First-principles data

DFT (PBEsol) predicts that BiAlO3 (Amm2) has a computed band gap of 2.26 eV.